Computed values

## SnSe₂/SnSe₂ bilayer in AbC CbA registry with the top layer rotated in plane by 180°, at 1 GPa vertical pressure, sites listed from the bottom up, capitals for anions
r2SCAN+rVV10 results
remark: not checked against measurements
enthalpy difference ΔH with respect to the AbC AcB stacking order: 148.31 meV per unit cell
d_int (distance between the layers' facing atomic planes): 3.697 Å

## AuCu3-type ScPd₃
hybrid DFT (HSE06) results
remark: not checked against measurements
specific Sharvin conductance, (001) plane: 0.473 ×10¹⁵ S/m²
specific Sharvin conductance, (110) plane: 0.500 ×10¹⁵ S/m²
specific Sharvin conductance, (111) plane: 0.528 ×10¹⁵ S/m²
⟨G/A⟩ in the ballistic limit, averaged over all plane normals: 0.501 ×10¹⁵ S/m²

## gaseous InMe2(NEtMe)⁺, doublet, cation of: (ethylmethylamido)dimethylindium
ωB97X-D3(BJ) results
In–C distance (center to ligand): 2.100 Å
interatomic distance d(In-N): 2.278 Å
carbon–indium–carbon angle: 155 degrees
angle C-In-N: 102 degrees

## intermediate of the gas-phase ligand exchange Ru(CH3)Cp(CO)2 + AlH3 → RuH(CH3)(CO)2 + AlH2Cp, on the singlet surface, new bonds made with the old ones still present
r2SCAN-D4//ωB97X-D3(BJ) results
remark: not checked against measurements
enthalpy relative to the separated reactants at 298 K: -76.7 kJ mol⁻¹

## amorphous In-Zn-O with In:Zn = 1:3, O atom (bonded to 2 In and 2 Zn; 3.08 Å from the defect) at an O vacancy (charge +2; the missing O was bonded to 2 In and 2 Zn; nearest metals Zn at 1.8 Å, Zn at 2.4 Å, In at 2.6 Å, Zn at 2.6 Å and In at 2.7 Å)
LAK on r2SCAN geometries results
remark: such values missed their lab check; a learned potential made the glass
¹⁷O quadrupole coupling C_Q (eQV_zz/h): -3.35 MHz

## adsorbed cobalt cluster of 6 atoms on clean MgO(100), lowest-energy geometry found, no chemical reaction with the support
r2SCAN+rVV10 results
remark: this method missed its lab check; the reference is hcp Co, though this method puts fcc lower
E_form per atom (vs. bulk metal): 1.97 eV

## reaction CH2NH* → CH2* + NH* on Mo/Si-terminated tetragonal MoSi2(110)
r2SCAN+rVV10//rev-vdW-DF2 results
remark: not checked against measurements
reaction energy relative to isolated adsorbed species, without coadsorbate interactions: -0.66 eV

## loss of Br⁻ from gaseous GeFBr⁻ to give GeF
ωB97M-V//ωB97X-D3(BJ) results
remark: not checked against measurements
ΔE_diss(0 K): 1.51 eV

## gaseous AsHBr2, name: dibromoarsine
CCSD(T)//ωB97X-D3(BJ) results
ionization energy without geometry relaxation: 9.95 eV

## tBuNH2 adsorbed on bare C54-TiSi2(001), coverage 0.64 per nm², intact
r2SCAN+rVV10 results
remark: the thin slab distorts; the surface is metastable, as it has a lower form
shortest N-Ti bond length between adsorbate and surface: 2.28 Å
largest change in C-N bond length on adsorption: 0.029 Å

## rhombohedral YOF (R-3m), Sb on Y's site
DD-RSH-CAM results
remark: a further charge may be stable
maximum stable charge state, q_max: 2 e
minimum stable charge state: 0.00 e

## gaseous LaF2, name: lanthanum difluoride
r2SCAN-D4//ωB97X-D3(BJ) results
remark: not checked against measurements
vertical electron affinity: 0.75 eV

## amorphous phase of In-Ga-Zn-O with 1:4:1 cation stoichiometry, O atom (bonded to 1 In and 2 Ga; 3.15 Å from the defect) at an O vacancy (charge +2; the missing O was bonded to 1 In and 2 Ga; nearest metals Ga at 1.7 Å, Ga at 2.1 Å, In at 2.8 Å, Zn at 3.0 Å and Ga at 3.4 Å)
LAK on r2SCAN geometries results
remark: such values missed their lab check; a learned potential made the glass
¹⁷O quadrupole coupling C_Q (eQV_zz/h): 5.83 MHz

## NH₂/NH-terminated β-Si₃N₄(0001) with 6.0 NH₂ nm⁻² and 6.0 NH nm⁻², C atom (in C8H11O2Si; bonded to H and 2 C; one of 5 alike) of the adsorbed product of the step N-H* + SiPh(OMe)3 → N-SiPh(OMe)2* + MeOH, coverage = 0.67/nm2
r2SCAN ΔSCF on r2SCAN+rVV10 geometries results
remark: not checked against measurements; the product may have lower forms
core-level C 1s binding-energy shift (relative to C bonded to H and 2 C in gaseous SiPh(OMe)3, 1.39 and 1.40 Å from its heavy neighbours): -1.07 eV
initial-state part of the C 1s shift (relative to C bonded to H and 2 C in gaseous SiPh(OMe)3, 1.39 and 1.40 Å from its heavy neighbours): -0.24 eV
final-state (screening) part of the C 1s shift (relative to C bonded to H and 2 C in gaseous SiPh(OMe)3, 1.39 and 1.40 Å from its heavy neighbours): -0.83 eV

## amorphous phase of In-Ga-Zn-O with 4:2:3 cation stoichiometry, In atom (bonded to 5 O; 2.97 Å from the defect) at an O vacancy (charge 0; the missing O was bonded to 1 In, 1 Ga and 1 Zn; nearest metals Ga at 1.6 Å, Zn at 1.7 Å, In at 2.3 Å, In at 3.0 Å and Zn at 3.1 Å)
DFT (r2SCAN) results
remark: such values missed their lab check, which had only other elements; a learned potential made the glass; the sign means little, as η is near 1
C_Q (e²qQ/h) of ¹¹⁵In: -294 MHz
quadrupolar asymmetry: 0.95

## Heusler YAu2In (Fm-3m)
RPBE + Boltzmann transport with electron-phonon scattering results
remark: the same calculation in r2SCAN missed its lab check on Hall coefficients for a constant mean free path; may not be converged
ordinary RH at 295 K (low-field limit, negative if electron-like): 0.168 ×10⁻¹⁰ m³/C
295 K carrier Hall mobility (phonon scattering only): 0.87 cm2/V·s

## transition state of the gas-phase ligand exchange Ti(N(CH3)2)3Cp + AlH3 → TiH(N(CH3)2)2Cp + AlH2(N(CH3)2), on the singlet potential energy surface
ωB97X-D3(BJ) results
imaginary frequency ν‡ (absolute value): 54 1/cm
length of the extra titanium-aluminum bond connecting the two reaction partners: 3.17 Å
Mayer bond order for the additional inter-reactant Ti-Al bond: 0.24
Σq_Hirshfeld (atoms of reactant 1): 0.18 e

## amorphous In-Ga-Zn oxide (In:Ga:Zn = 1:2:1), O atom (bonded to 2 Ga and 1 Zn; 2.70 Å from the defect) at an O vacancy (charge +2; the missing O was bonded to 1 In and 2 Ga; nearest metals In at 1.8 Å, Ga at 2.1 Å, Ga at 2.9 Å, Zn at 3.2 Å and Ga at 3.3 Å)
DFT (r2SCAN) results
remark: not checked against measurements; a learned potential made the glass; without the cell's charged background, about 0.2 eV higher per unit of positive charge; with the core hole its sign may differ
initial-state O 1s binding energy relative to the average for oxygen in the defect-free film: 0.59 eV
initial-state O 1s core-level binding energy shift relative to the same atom in the defect-free structure: 0.47 eV

## sublimation Li8(OtBu)8(s) → Li8(OtBu)8(g), 1 formula unit per primitive cell of the I4̄ molecular crystal
rev-vdW-DF2 results
remark: this method missed its lab check on differences between like compounds; the crystal's structure is less sure, from a coarse mesh; this functional's sublimation energies depend on the pseudopotentials
electronic sublimation energy (no vibrational corrections): 176.2 kJ mol⁻¹
molar enthalpy of sublimation at T = 298 K: 173.4 kJ mol⁻¹
cohesive energy of the crystal relative to unrelaxed molecules: 179.7 kJ mol⁻¹
negative of the intramolecular strain energy in the crystal: -3.5 kJ mol⁻¹

## α-Al2O3 (R-3c), Zn on Al's site, charge 0, spin 1/2, about C1 symmetry, nucleus: O with 3 Al at 1.89 to 1.99 Å and 1 Zn at 2.08 Å, with the most spin
PBEsol on HSE06 geometries results
remark: not a gapped ground state in this method
Fermi contact hyperfine coupling a_iso of ¹⁷O: -19.7 MHz
axial component of the ¹⁷O hyperfine tensor, (A∥ − A_iso)/2: -35.2 MHz
¹⁷O nuclear quadrupole coupling e²Qq/h: -3.60 MHz
site spin magnetisation (Voronoi-cell integration): 0.222 electrons

## Si, substitutional vanadium dopant, lowest-energy configuration for each charge state
DFT (r2SCAN) results
remark: the spin is unsure
algebraically smallest eigenvalue of Pij, the elastic dipole tensor, in the 0 charge state (positive if the crystal expands): 2.3 eV
second-largest principal component of the elastic dipole tensor for charge state 0 (positive if the defect expands the lattice): 2.3 eV
elastic dipole tensor, max. principal value (q = 0, > 0 for expansion): 5.0 eV

## epitaxial V strained to the in-plane lattice of Ru(0001)
r2SCAN+rVV10 results
lesser of the two principal misfit strains, relative to the layer's own bcc (110) (positive if stretched): -9.4 %
most tensile principal misfit strain, measured from its own bcc (110) (compression negative): 11.0 %
biaxial misfit strain relative to fcc (111) at equal atomic volume (tensile positive): 1.7 %

## gas-phase reaction Te(NH2)2 → Te(NH2) + NH2
a collision-limit estimate on PBE0-D3(BJ) results
remark: not checked against measurements
upper-limit estimate of log10(k∞ / s⁻¹) at T = 200 °C: -6.5
upper-limit estimate of log10(k∞ / s⁻¹) at T = 300 °C: -2.2
upper-limit estimate of log10(k∞ / s⁻¹) at T = 400 °C: 0.8

## gaseous Si(GeH3)Cl2, name: dichloro(germyl)silicon
ωB97M-V//ωB97X-D3(BJ) results
remark: not checked against measurements
IE_ad: 7.12 eV

## bare Ru(0001) surface, bis(ethylcyclopentadienyl)ruthenium adsorbed on a full inhibitor layer of diethyl sulfide (bound by Et2S → C2H5S* + C2H5*; 2.5 per nm²), cell footprint 1.57 nm²
rev-vdW-DF2//r2SCAN+rVV10 results
remark: not checked against measurements
adsorption energy for molecular (undissociated) adsorption, negative if favorable: -0.71 eV

## clean Ge(001)-(2×1), reaction NH3(g) → NH2* + H* (dissociative adsorption) at neighbouring atoms of two dimers in one row (bare Ge and bare Ge), cell cross-section 2.56 nm² parallel to the surface
r2SCAN+rVV10 results
d(N–Ge) at the TS (bond formed): 1.95 Å
d(H–Ge) at the TS (bond formed): 1.71 Å
transition-state interatomic distance of the N–H bond broken in the reaction: 1.64 Å
minimum possible magnitude of the imaginary frequency at the saddle point: 974 1/cm

## the aqueous cleavage of the P-O bond of PO(OH)2-OSi(OH)3 (a cluster model of phosphosilicate glass) by F⁻, 3 further explicit waters, etchant at 1 mol/L, associative path
ωB97M-V/SMD//B3LYP-D4 results
remark: this method missed its lab check
ΔG‡(25 °C, largest rise from reactants or any earlier minimum): 109.0 kJ mol⁻¹
base-10 logarithm of the per-bond Eyring rate in s⁻¹ at 25 °C and an etchant concentration of 1 mol L⁻¹: -6.3
log10 of the bimolecular Eyring rate constant per bond (L mol⁻¹ s⁻¹, 25 °C, dilute limit): -0.6

## aqueous reaction with reactants HOCl and SiH₂(SiH₃)₂ and products HCl and SiH(OH)(SiH₃)₂, un-ionized molecules at 1 M in pure water, without explicit solvation
ωB97M-V/SMD//B3LYP-D4 results
remark: checked against only a few measurements
ΔG at 25 °C: -314.0 kJ mol⁻¹
electronic energy difference ΔEel (products minus reactants): -320.6 kJ mol⁻¹

## gas-phase reaction TaCl5(thf) → TaCl5 + THF, thf: tetrahydrofuran
a collision-limit estimate on r2SCAN-D4//PBE0-D3(BJ) results
remark: not checked against measurements
upper-limit estimate of log10(k∞ / s⁻¹) at T = 200 °C: 8.2
upper-limit estimate of log10(k∞ / s⁻¹) at T = 300 °C: 10.0
upper-limit estimate of log10(k∞ / s⁻¹) at T = 400 °C: 11.3

## CH3CCH adsorbed on Ni(111)
rev-vdW-DF2 results
minimum adsorbate–surface C–Ni distance: 1.95 Å
internal C-H bond length of the adsorbate: 1.10 Å
largest C-C bond length inside the adsorbate: 1.51 Å

## a-InGaZnO₄ obtained at a quenching rate of 270 K ps⁻¹, Zn atom (neighbours O at 1.94, 2.01 and 2.13 Å; H at 1.66 Å; nearest metal In at 3.02 Å; 1.48 Å from the defect) at an O vacancy holding one H (charge -1; as H on metal; the missing O was bonded to 1 In, 1 Ga and 1 Zn; nearest metals Zn at 1.5 Å, Ga at 2.0 Å, In at 2.8 Å, In at 3.2 Å and Ga at 3.3 Å)
HSE06 ΔSCF on r2SCAN geometries results
remark: not checked against measurements; a learned potential made the glass; it may ionize in a larger cell; metals trap two of the electrons, and in HSE06 such forms are almost never as stable as charge +1; without the cell's charged background, about 0.2 eV higher per unit of positive charge
Zn 2p binding energy relative to the average for zinc in the defect-free film: 0.15 eV

## an extra Mo atom in amorphous SiO2 with one OH group to six Si, charge +1, Fermi level at mid-gap, mean over cells' lowest sites
r2SCAN+rVV10 on r2SCAN geometries results
remark: not checked against measurements; the glass is a bond-switching model; the glass settled further in some cells
solution energy with respect to elemental bulk Mo: 2.59 eV
solution energy relative to a free Mo atom: -3.40 eV